Compound, Space group, Case, Functional, Remark, Result
YAuOS, Cmme, -1% (001) biaxial strain, GLLB-SC, -, hole mass (harmonic mean over directions) 0.358 m_e
Mg₃Cd₂ZnS₆, P3m1, -, r2SCAN, -, hole mass (harmonic mean over directions) 0.648 m_e; shear modulus (Hill average) 20.47 GPa; Young's modulus (Hill average) 55.34 GPa; elastic constant C11 90.08 GPa; elastic constant C12 50.37 GPa
C18H14O2Se2, P-1, -, r2SCAN+rVV10+SOC, doubtful, hole mass (harmonic mean over directions) 1.481 m_e
Rb₂CaSe₂O₈, R3̄m, "(0001) plane strained biaxially by -2.25%, remaining dimensions unchanged", PBEsol, doubtful, hole mass (harmonic mean over directions) 2.978 m_e